At the LAK on r2SCAN geometries level, an O atom (bonded to 1 In and 2 Ga; to 1 In, 2 Ga and 1 Zn without the defect; 2.89 Å from the defect) at an O vacancy holding one H (charge +1; as H on metal; the missing O was bonded to 1 In, 1 Ga and 2 Zn; nearest metals Ga at 1.9 Å, In at 2.3 Å, Zn at 2.6 Å, Zn at 3.1 Å and In at 3.6 Å) in amorphous InGaZnO4 (remark: such values missed their lab check; a learned potential made the glass; includes a lasting rearrangement of the glass) shows a nuclear quadrupole coupling constant C_Q of ¹⁷O of 4.94 MHz.